O vacancy near the interface of amorphous Al₂O₃ on monolayer MoS₂, at a depth of 3.7 Å in amorphous Al₂O₃ from interface 1, 3-fold coordinated by Al | HSE06+D3(BJ) (remark: one site in one model; one charge is only metastable; includes a wider rearrangement of the stack; the defect moves or rebonds away from this site; not converged with the cell's size; a lower structure may be missing; this method missed its lab check; includes rebonding) | Franck–Condon level for the +1 → +2 charge change, measured up from the VBM of monolayer MoS₂ 1.01 eV | structural relaxation energy after vertical charging, q = +1 to q = +2 2.80 eV | total mass-weighted displacement, +2/+1 11.1 amu^½ Å